{"formula": "Zr5Co4Ni", "sg": "Cmcm", "case": "(010) surface", "xc": "r²SCAN", "remark": "on (010), O next to Zr, H to Ni and Zr", "ΔE‡_diss(H2O*, r²SCAN) [eV]": 0.12, "r2SCAN dissociative adsorption energy of H2O (adjacent fragments) [eV]": -2.83}
{"formula": "hexagonal Zn2Ni3Ca", "sg": "P6/mmm, hexagonal", "xc": "r²SCAN", "calculated density [g/cc]": 6.60, "energy relative to competing phases [meV/atom]": -12, "energy of cohesion [eV/atom]": 3.42, "density of states at the Fermi level [per eV per atom]": 0.53}
{"formula": "monoclinic Mg5CaO6", "sg": "C2/m, monoclinic", "xc": "r²SCAN", "net magnetic moment μ [μB per atom]": 0.00}
{"formula": "tetragonal BiLaCa", "sg": "I4/mmm, tetragonal", "xc": "r²SCAN", "calculated density [g/cc]": 6.39, "energy relative to competing phases [meV/atom]": 5, "energy of cohesion [eV/atom]": 3.69, "density of states at the Fermi level [per eV per atom]": 0.47}
{"formula": "monoclinic NiGdO2", "sg": "C2/m, monoclinic", "xc": "HSE06", "computed energy band gap [eV]": 2.72}
{"formula": "triclinic NiMg6(1-20) surface", "sg": "P-1, triclinic", "case": "NSP calculation", "xc": "r²SCAN", "surface formation energy [J/m²]": 0.77}
{"formula": "hexagonal Y27GeB53", "sg": "P-6m2, hexagonal", "xc": "r²SCAN", "formation energy per atom [eV/atom]": -0.62}
{"formula": "monoclinic SrS2C2N2(201) surface", "sg": "C2/c, monoclinic", "xc": "r²SCAN", "surface formation energy [J/m²]": 0.26}
{"formula": "orthorhombic TlNa5F8(101) surface", "sg": "Immm, orthorhombic", "xc": "band alignment in G0W0 (on r2SCAN's bands)", "G₀W₀ ionization energy (IE) of the lowest-energy facet [eV]": 8.85, "EA (G0W0) [eV]": 1.03}
{"formula": "Ba8GeW16O51(TeO3)7", "sg": "Cm", "xc": "r²SCAN", "cell volume per atom [Å³/atom]": 14.8}
{"formula": "orthorhombic Sc7Ge2Te2", "sg": "Imm2, orthorhombic", "xc": "r2SCAN+rVV10", "rigidity modulus [GPa]": 44, "Young's modulus of elasticity [GPa]": 111}
{"formula": "hexagonal AlFe3Zr2(10-10) surface", "sg": "P63/mmc, hexagonal", "xc": "r2SCAN+rVV10", "surface formation energy [J/m²]": 2.52}
{"formula": "orthorhombic Al2CoY(010) surface", "sg": "Cmcm, orthorhombic", "case": "NSP calculation", "xc": "r²SCAN", "surface formation energy [J/m²]": 1.27}
{"formula": "tetragonal SnHgCuAgSe4", "sg": "I-4, tetragonal", "xc": "r2SCAN+rVV10", "formation energy per atom [eV/atom]": -0.29}
{"formula": "cubic Al2Ru3La5", "sg": "I213, cubic", "case": "NSP calculation", "xc": "r²SCAN", "calculated density [g/cc]": 7.09, "energy of cohesion [eV/atom]": 5.05, "density of states at the Fermi level [per eV per atom]": 0.644}
{"formula": "tetragonal NiLaAsH", "sg": "P4/nmm, tetragonal", "xc": "r²SCAN", "remark": "another defect is cheaper", "lowest formation energy of an A_B + B_A antisite defect pair [eV]": 4.80}
{"formula": "monoclinic ZrCu2Ba2S5(10-1) surface", "sg": "C2/m, monoclinic", "xc": "r2SCAN+rVV10", "remark": "about 0.8 eV less on a face of like energy", "electron affinity at the semilocal level [eV]": 4.33, "semilocal ionization energy [eV]": 4.58}
{"formula": "Rb7Na4CaCe4F24", "sg": "P1", "xc": "r2SCAN+U", "calculated density [g/cc]": 3.95, "energy relative to competing phases [meV/atom]": 80}
{"formula": "RuZn16Sn15As24N8", "sg": "P1", "case": "(111) surface", "xc": "r²SCAN", "surface formation energy [J/m²]": 0.69}
{"formula": "hexagonal InV2C(0001) surface", "sg": "P63/mmc, hexagonal", "xc": "RPA, on RPBE's structures", "CO adsorption energy (RPA) [eV]": -1.92}
{"formula": "Cu6Ge", "sg": "R-3m", "case": "(10-11) surface", "xc": "r²SCAN", "surface formation energy [J/m²]": 1.47}
{"formula": "cubic Sn7Ti8MgF48", "sg": "Fm-3m, cubic", "xc": "PBE0", "calculated density [g/cc]": 2.96, "energy relative to competing phases [meV/atom]": 31}
{"formula": "Sc2SiS", "sg": "I41/amd", "xc": "HSE06", "calculated density [g/cc]": 3.27, "energy relative to competing phases [meV/atom]": 55}
{"formula": "monoclinic VTi5C5", "sg": "C2/m, monoclinic", "case": "temperature: 1600", "xc": "PET-MAD", "CTE anisotropy Δα (max − min over a, b and c) between 300 K and 1600 K, from MD using a universal MLIP [ppm/°C]": 0.5}